In2Ga2Se3Te (P3m1), Bi_{Te}, 1/4 substitution; RPBE (remark: doubtful: it includes the strain energy of another functional's geometry); substitutional energy 1.07 eV
BiSb3 (R3m), Ga_{Sb} (next to 6 Sb), 1/21 substitution; PET-OMAD-S (machine-learned potential); substitutional energy 0.19 eV
Sn3GeO8 (Immm), Ga_{Sn} (site 2 of 2), 1/6 substitution; DFT (LDA); substitutional energy 1.17 eV
WMoSe2Te2 (P3m1), vanadium on the W site, 1/4 substitution; r²SCAN+D3(BJ); substitutional energy -0.59 eV
NbMo2CN2 (P-6m2), O_{C}, 1/4 substitution; DFT-PBEsol; substitutional energy -0.21 eV
AuSn2In2 (C2), Li_{Au} (site 1 of 2), 1/6 substitution; DFT (LDA) (remark: doubtful: it includes the strain energy of another functional's geometry); substitutional energy 0.21 eV
Ge (P-3m1), Sn_{Ge}, 1/36 substitution; DFT-PBEsol; substitutional energy 0.21 eV
Cd4Se3Te (Cm), S_{Se} (site 2 of 3), 1/12 substitution; DFT-PBEsol; substitutional energy -0.04 eV
infinite-layer CaCuO2, Sr_{Ca}, 1/8 substitution; WC (remark: doubtful: it includes the strain energy of another functional's geometry); substitutional energy 0.29 eV
SiGe (Pm), In substituting for Si (next to 4 Ge), 1 in 16; DFT-PBE; substitutional energy 0.75 eV
MgHgSeTe (R3m), Sb_{Te} (next to 3 Hg and 1 Mg), 1/8 substitution; DFT-PBEsol; substitutional energy 0.97 eV
NiMg (Pm-3m), Ag substituting for Ni, 1 in 16; DFT-PBEsol; substitutional energy 0.01 eV